Simulation summary

r2SCAN+rVV10 predicts that a shorted capacitor of wurtzite AlN (0001) between C-ended TaC(111) electrodes (8 cation planes thick, rock-salt TaC strained to fit the film, abrupt single-domain model, at the interface that the polarization points away from) (remark: not checked against measurements) has an areal number density of film N to electrode C contacts of 12.0 per nm², a shortest N(film)–C(electrode) distance of 1.47 Å and a ⟨d⟩ of N(film)–C(electrode) contacts of 1.47 Å.